{"compound": "SrWO₄ (110)", "space_group": "#36", "system": "7.5 Å thick", "method": "PBEsol", "mean distance to the nearest neighbour [Å]": 1.913, "distance between the film's outermost nuclei [Å]": 7.135, "shortest distance between two atoms [Å]": 1.758}
{"compound": "Ba₂SrMg (110)", "space_group": "#99", "system": "9.0 Å thick", "method": "r2SCAN", "mean distance to the nearest neighbour [Å]": 3.805, "distance between the film's outermost nuclei [Å]": 6.447, "shortest distance between two atoms [Å]": 3.493}
{"compound": "GaAlSeS", "space_group": "#156", "system": "ultrathin sheet, 4-layer stack", "method": "HSE06+D3", "mean distance to the nearest neighbour [Å]": 2.385, "height between the outermost atoms [Å]": 29.10, "mean spacing of the layers [Å]": 8.140}
{"compound": "Po", "space_group": "R-3m", "system": "(0001) surface, 12.6 Å film", "method": "PBEsol", "mean distance to the nearest neighbour [Å]": 3.201, "distance between the film's outermost nuclei [Å]": 10.29, "shortest distance between two atoms [Å]": 3.141}
{"compound": "Ga₂Al₃As₃Sb₂ (100)", "space_group": "#44", "system": "4.1 Å thick", "method": "HSE06", "mean distance to the nearest neighbour [Å]": 2.465, "distance between the film's outermost nuclei [Å]": 3.572, "shortest distance between two atoms [Å]": 2.387}
{"compound": "TlGaSe₂ (100)", "space_group": "#140", "system": "8.0 Å thick", "method": "r2SCAN", "mean distance to the nearest neighbour [Å]": 2.630, "distance between the film's outermost nuclei [Å]": 6.656, "shortest distance between two atoms [Å]": 2.406}
{"compound": "Cs₂PtF₆ (112̄0)", "space_group": "#164", "system": "12.4 Å thick", "method": "HSE06", "mean distance to the nearest neighbour [Å]": 2.171, "distance between the film's outermost nuclei [Å]": 11.81, "shortest distance between two atoms [Å]": 1.920}
{"compound": "Ti₅Fe₄Ga (101)", "space_group": "#123", "system": "8.6 Å thick", "method": "r2SCAN", "mean distance to the nearest neighbour [Å]": 2.454, "distance between the film's outermost nuclei [Å]": 7.688, "shortest distance between two atoms [Å]": 2.284}